Formula, Symmetry, System, Theory, Result
GeSiTe3, P-31m, (10-12) surface, r²SCAN+rVV10, surface formation energy 0.29 J/m²
Zr4CuAs, I422, -, r²SCAN, ΔHf -0.61 eV/atom